Simulation summary

ω-zirconium in P6/mmm, (0001) slab, 14.7 Å thin film; EAM (force field); γ_surf 1.68 J/m2 [measured: Zr (α (hcp), P63/mmc): mean surface energy = 1.9 J/m²]
Ba2BiSb2 in C2/m, point defect V_Ba^×, periodic cell with 25 atoms; DFT (PBEsol); N(E) within ~0.4 eV of E_F 0.463 states/eV per atom
WIrO4 in Cmmm, (100) surface, 6.5 Å film; DFT (PBEsol); N(E) within ~0.2 eV of E_F 0.532 states/eV per atom
Zn3CdCl8 in R-3m; DFT-LDA; electron effective mass 0.33 m_e